Calculated properties

Task: estimate the transition-state theory on r2SCAN+rVV10 result for tricarbonyl(trimethylenemethane)ruthenium adsorbed on a full inhibitor layer of 2,2,6,6-tetramethyl-3,5-heptanedione (enol) (bound by Hthd → C11H19O2* + ½ H2; 1.9 per nm²), less one molecule per cell, on clean Ru(0001) (supercell area 1.57 nm², p_gas = 10 Pa) (remark: not checked against measurements; with estimated vibrations).
Answer: log10 of the equilibrium fractional coverage by the intact molecule, ignoring reactions (250 °C) -1.8

Q: What does transition-state theory on rev-vdW-DF2//r2SCAN+rVV10 give for tricarbonyl(trimethylenemethane)ruthenium adsorbed on a full inhibitor layer of 3-hexyne (bound by hexyne → C6H9* + ½ H2; 3.3 per nm²), less one molecule per cell, on clean Mo(110) (supercell area 1.54 nm², p_gas = 10 Pa) (remark: not checked against measurements; with estimated vibrations)?
A: The log10 of the equilibrium fractional coverage by the intact molecule, ignoring reactions (250 °C) is -1.4.

Q: What does transition-state theory on optB88-vdW//r2SCAN+rVV10 give for Mo(C6H6)2 adsorbed on clean W(110) (supercell area 1.13 nm², p_gas = 10 Pa) (remark: not checked against measurements; a structure isn't fully relaxed; crowded by its periodic images; the adsorbed molecule has a nearly broken bond)?
A: The log10 of the equilibrium fractional coverage by the intact molecule, ignoring reactions (250 °C) is 0.0.

Q: What does transition-state theory on ωB97M-V//r2SCAN+rVV10 give for triethylaluminium adsorbed on a full inhibitor layer of (dimethylamino)trimethylsilane (bound by SiMe3(NMe2) + H* → SiC3H9* + C2H7N; 0.7 per nm²) on methylated amorphous SiO2 (a model of SiOCH), with 2.8 Si-CH3 and 1.4 OH per nm² (1.45 nm² cell, gas at 10 Pa) (remark: not checked against measurements; one patch of a glass that a learned potential made; the slab may have a lower form; with estimated vibrations)?
A: The log10 of the equilibrium fractional coverage by the intact molecule, ignoring reactions (250 °C) is -6.9.

Q: What does transition-state theory on ωB97M-V//r2SCAN+rVV10 give for acetic acid adsorbed on β-Si3N4(0001) with 6.0 OH and 6.0 NH per nm² (1.50 nm² cell, gas at 10 Pa) (remark: not checked against measurements; the slab has a lower form)?
A: The log10 of the equilibrium fractional coverage by the intact molecule, ignoring reactions (250 °C) is -5.3.

Task: estimate the transition-state theory on rev-vdW-DF2//r2SCAN+rVV10 result for tricarbonyl(trimethylenemethane)ruthenium adsorbed on a full inhibitor layer of CF3COOH (bound by CF3COOH → C2O2F3* + ½ H2; 5.6 per nm²), less one molecule per cell, on clean (100) surface of TiN (supercell area 1.78 nm², p_gas = 10 Pa) (remark: not checked against measurements; its electronic state is in doubt; with estimated vibrations).
Answer: log10 of the equilibrium fractional coverage by the intact molecule, ignoring reactions (250 °C) -9.8

Task: estimate the transition-state theory on optB88-vdW//r2SCAN+rVV10 result for butanoic acid adsorbed on amorphous Al2O3 with 7.2 OH per nm² (1.11 nm² cell, gas at 10 Pa) (remark: not checked against measurements; one patch of a glass that a learned potential made; the slab has a lower form).
Answer: log10 of the equilibrium fractional coverage by the intact molecule, ignoring reactions (250 °C) -0.3

Q: What does transition-state theory on rev-vdW-DF2//r2SCAN+rVV10 give for MoO2Cl2 adsorbed on a full inhibitor layer of butylphosphonic acid (bound by BuPO3H2 → PC4H10O3* + ½ H2; 5.4 per nm²), less one molecule per cell, on clean Cu(111) (supercell area 1.48 nm², p_gas = 10 Pa) (remark: not checked against measurements; the reference layer relaxed to a lower form; with estimated vibrations)?
A: The log10 of the equilibrium fractional coverage by the intact molecule, ignoring reactions (400 °C) is -10.7.

Q: What does transition-state theory on rev-vdW-DF2//r2SCAN+rVV10 give for tetrakis(dimethylamido)hafnium adsorbed on a full inhibitor layer of bis(dimethylamino)dimethylsilane (bound by SiMe2(NMe2)2 + H* → SiC4H12N* + C2H7N; 1.7 per nm²), less one molecule per cell, on OH-terminated amorphous HfO₂ (6.7 OH nm⁻²) (supercell area 1.19 nm², p_gas = 10 Pa) (remark: not checked against measurements; one patch of a glass that a learned potential made; with estimated vibrations)?
A: The log10 of the equilibrium fractional coverage by the intact molecule, ignoring reactions (250 °C) is -4.3.

Q: What does transition-state theory on optB88-vdW//r2SCAN+rVV10 give for tetrakis(dimethylamido)titanium adsorbed on OH-terminated amorphous TiO₂ (4.1 OH nm⁻²) (supercell area 1.46 nm², p_gas = 10 Pa) (remark: not checked against measurements; one patch of a glass that a learned potential made)?
A: The log10 of the equilibrium fractional coverage by the intact molecule, ignoring reactions (250 °C) is -4.2.